DFT results

Al7As4Sb3 (space group Cm, monoclinic), neutral arsenic on the antimony site (As_Sb) (site 3 of 3), 28-site supercell, all Δμ = 0 relative to the elemental phases | LDA (remark: doubtful: it includes the strain energy of another functional's geometry) | E_f -0.46 eV
Sr2SnS3Se (space group Ama2, orthorhombic), neutral selenium vacancy (V_Se), 28-site supercell, all Δμ = 0 relative to the elemental phases | HSE06 | E_f 1.77 eV